gaseous nitrogen trifluoride (NF3), N atom (bonded to 3 F), free molecule
functional: RPBE ΔSCF on r2SCAN+rVV10 geometries
E_B(N 1s) (E_vac = 0, calibrated to one experimental line): 413.88 eV
nitrogen 1s core-electron binding energy shift (ΔCEBE) from N bonded to 3 H in gaseous NH3: 8.36 eV

wurtzite AlN (space group P63mc), Co on Al's site, charge -1, 3 unpaired electrons, no free-carrier scattering, 1e20 defects/cm³, 300 K, relaxation-time approximation
functional: HSE06 (partly with r2SCAN force constants) + T-matrix and Boltzmann transport
remark: the same calculation in r2SCAN missed its lab check on dopants that give free carriers; the defect's scattering is probably a little low; leaves out scattering by the defect's spin or reorientation
phonon frequency at 50% cumulative lattice thermal conductivity: 3.3 THz
phonon MFP Λ at κ_cum/κ_L = 50%: 480 nm

gas-phase oxidative addition Ir(EtCp) + SiH2Cl2 → Ir(SiH2Cl)(EtCp)Cl
functional: PBE0-D3(BJ)//ωB97X-D3(BJ)
remark: the same calculation in ωB97M-V missed its lab check on transition metals' reaction enthalpies; strong spin-orbit coupling is left out
enthalpy change from reactants to products at 298 K: -328.9 kJ/mol

interstitial H in amorphous InGaZnO4, 168-atom sample no. 3
functional: r2SCAN
remark: a learned potential made the glass; not checked against measurements
E_mean over all O sites − E_min (lowest found), charge state +1: 0.99 eV
spread (standard deviation) of the site energies over all O sites, charge state +1: 0.38 eV

gas-phase reaction AlH2(CH3O) → AlH3 + HCHO
functional: PBE0-D3(BJ)
remark: the same calculation in ωB97M-V missed its lab check on main-group barriers; the saddle lies below the separated products
Eyring activation enthalpy at 298 K (single step): 182.9 kJ/mol
Eyring activation entropy at 298 K and 1 bar (single step): -4 J/(mol K)

adsorbate-free monoclinic HfO2(-111) surface, ordered monolayer of the thiol C12H10S (R-SH → RS* + H*, R = biphenyl-4-yl, H* on a surface anion), Γ = 2.29 molecules nm⁻², 1/cell
functional: optB88-vdW on rev-vdW-DF2 geometries
remark: not checked against measurements
per-molecule reaction energy ΔE_r (from the uncoated surface and gaseous reactant, ΔE_r < 0 favorable): -2.59 eV

orthorhombic platinum dibismuthide, r2SCAN-optimized geometry with lattice parameters a < b < c
functional: r2SCAN+SOC
remark: without dispersion, so weakly bound layers or chains may lie too far apart
ballistic-limit conductance per cross-sectional area, current crossing the (001) plane: 0.0886 ×10¹⁵ S/m²
ballistic-limit conductance per cross-sectional area, current crossing the (100) plane: 0.0933 ×10¹⁵ S/m²
ballistic-limit conductance per cross-sectional area, current crossing the (010) plane: 0.121 ×10¹⁵ S/m²
ballistic-limit conductance per cross-sectional area, current crossing the (110) plane: 0.106 ×10¹⁵ S/m²
ballistic-limit conductance per cross-sectional area, current crossing the (101) plane: 0.0932 ×10¹⁵ S/m²
ballistic-limit conductance per cross-sectional area, current crossing the (011) plane: 0.118 ×10¹⁵ S/m²

fragmentation of an isolated Co(CO)2(NO)(PH3) molecule into Co(CO)(NO)(PH3)⁻ and CO upon electron attachment
functional: r2SCAN-D4//ωB97X-D3(BJ)
remark: not checked against measurements
thermochemical threshold at 0 K: 0.64 eV

corundum-type gallia, Ti_Ga
functional: HSE06
remark: a further charge may be stable; this method missed its lab check
most positive stable charge: 1 e
lowest thermodynamically stable charge state: 0.00 e

monoclinic (P21/c) Hf0.5Zr0.5O2 with Cd on 9.38% of the cation sites and compensating vacancies on 4.69% of the O sites, stress-free, one quasi-random Zr15Hf14Cd3O61 cell
functional: r2SCAN+rVV10
remark: not checked against measurements
⟨ε_∞⟩: 4.64

monoclinic (P21/c) HfO2 with Si on 6.25% of the cation sites, clamped to the polar phase's (001) plane at -2% biaxial strain, in its own lowest orientation, one quasi-random Hf30Si2O64 cell
functional: PBEsol
remark: not checked against measurements
ΔE relative to the polar Pca2_1 film: -50.8 meV per formula unit

wurtzite AlN alloyed with Zn and Zr at 16.7% and 16.7% of the cation sites, respectively, (0001) growth plane, +3% biaxial strain, one quasi-random Al32Zn8Zr8N48 simulation cell, free of domain walls
functional: r2SCAN
remark: the same calculation in r2SCAN+rVV10 missed its lab check
effective d33 of a film clamped by its substrate, along the film normal: 13.89 pm/V

ionizing collision of an electron with a free FeI(CO)4 molecule producing Fe(CO)4 + I⁺ + 2e
functional: B2GP-PLYP-D3(BJ)//ωB97X-D3(BJ)
remark: not checked against measurements; includes a large, rough spin-orbit shift; a ground state's spin is unsure; spin-contaminated
thermochemical threshold at 0 K: 12.63 eV

isolated slab with 6 metal-atom layers built from bulk P21/c Hf0.5Zr0.5O2 in the (100) orientation, 2 NH3 adsorbed on each side of the slab per 27 Å² cell, alternating Hf and Zr cation planes
functional: HSE06 on r2SCAN+rVV10 geometries
remark: not checked against measurements
surface formation energy (mean of both faces, relative to the crystal and free NH3 at 0 K): 0.60 J/m2
ΔE vs. bulk m-phase (P21/c) and free NH3 at 0 K: 170.1 meV per cation
energy of adsorption on the initially bare film, per NH3 (negative when energetically favoured): -0.958 eV

gaseous AlCl2(OPh), name: dichloro(phenoxo)aluminium
functional: binary-encounter-Bethe (BEB) theory on Hartree-Fock orbitals with an ωB97M-V threshold
remark: not checked against measurements
peak value of the total electron ionisation cross-section Q_ion: 21.5 Å²
electron energy at the ionization cross section maximum: 75 eV

the reaction CH2C(CH)NC(CH3)NC(CH2)CH2* → CH2C(CH2)NC(CH3)NCCH2* + CH* on Ni-terminated δ-Ni2Si(100) (axes b < a < c)
functional: optB88-vdW//rev-vdW-DF2
remark: not checked against measurements
reaction energy with each species adsorbed separately: 0.73 eV

OH-terminated amorphous Ta2O5 (4.7 OH nm⁻²), reaction O-H* + Ru(EtCp)2 → O-Ru(EtCp)* + EtCpH (Ru(EtCp)2 = bis(ethylcyclopentadienyl)ruthenium) at a full inhibitor layer of butanethiol (bound by BuSH + OH* → C4H9S* + H2O; 3.1 per nm²), cell footprint 1.27 nm², gas pressure set to 10 Pa
functional: transition-state theory on HSE06-D3(BJ)//r2SCAN+rVV10
remark: not checked against measurements; from a constrained structure, not a true saddle; one patch of a glass that a learned potential made; the separated products may be too high; the slab has a lower form; with estimated vibrations
log10 of the net turnover frequency in s⁻¹ at 150 °C, neglecting competing reactions: -13.3
log10 of the net turnover frequency in s⁻¹ at 250 °C, neglecting competing reactions: -11.1
log10 of the net turnover frequency in s⁻¹ at 350 °C, neglecting competing reactions: -9.6

restructured a-SiO2 with F after adsorption of 5.5 HF molecules per nm², 1.45 nm² surface cell
functional: r2SCAN+rVV10
remark: a rebuilt layer, which a real surface needn't reach; one patch of a glass that a learned potential made
average Bader charge on added F atoms coordinated to 1 Si: -0.86 e
mean length of the F-Si bonds formed by added F with Si coordination number 1: 1.571 angstrom

isolated slab with 6 metal-atom layers built from bulk P21/c HfO2 in the (-111) orientation, bare, doped with 1 Al for Hf and 1 F for O per 44 Å² cell, dopants in the second cation layer
functional: r2SCAN+rVV10
remark: not checked against measurements
solution energy (taking up corundum and HF and giving off monoclinic HfO2 and H2O): 0.219 eV per Al
vacuum-level offset of the doped film minus that of the undoped film (dopant-side face relative to the opposite face): 0.04 eV

gas-phase dissociation i-C3F7CN⁻ (much stretched) → (CF3)2CCN + F⁻, parent molecule: heptafluoroisobutyronitrile
functional: ωB97M-V//ωB97X-D3(BJ)
remark: not checked against measurements
dissociation energy D_0: 2.06 eV

InCl3(ads) on a-Al2O3, OH site density 7.2 /nm², intact molecule, surface coverage 0.90 nm^-2
functional: r2SCAN+rVV10
remark: not checked against measurements; one small patch, and a learned potential made the glass; counts from the monomer, though the vapour can be largely dimers; the surface is metastable, as it has a lower form; a bond of the surface opens
adsorption energy (negative if bound): -2.46 eV

bare Ir(111), C atom (in C4MoO4; bonded to O and Mo; one of 3 alike) of reacted Mo(CO)6 (split into C4MoO4 (on Ir) and 2 × CO (on Ir)), coverage 0.98 per nm²
functional: RPBE ΔSCF on r2SCAN+rVV10 geometries
remark: not checked against measurements; other products may be lower
C 1s core-level shift (work function of the adsorbate-free surface added) with respect to C bound to O and Mo in gaseous molybdenum hexacarbonyl: -2.30 eV

Sc-doped polar orthorhombic ZrO2 (Pca2₁) with Sc on 6.25% of cation sites and charge-compensating vacancies on 1.56% of O sites, epitaxially strained to the (001) plane of the polar phase at -1% biaxial strain, in its own lowest-energy orientation, single Zr30Sc2O63 SQS
functional: LDA
remark: not checked against measurements
ΔE relative to the polar Pca2_1 film: 0.0 meV per formula unit

amorphous In-Ga mixed oxide with a molar In-to-Ga ratio of 3:1, O atom (bonded to 3 In and 1 Ga; 3.35 Å from the defect) at an O vacancy holding one H (charge -1; as H on metal; the missing O was bonded to 2 In and 1 Ga; nearest metals In at 2.0 Å, In at 2.0 Å, In at 3.4 Å, In at 3.4 Å and In at 3.5 Å)
functional: r2SCAN
remark: such values missed their lab check; a learned potential made the glass; metals trap two of the electrons, and in HSE06 such forms are almost never as stable as charge +1
¹⁷O quadrupole coupling constant (C_Q): 1.82 MHz
EFG asymmetry parameter η: 0.73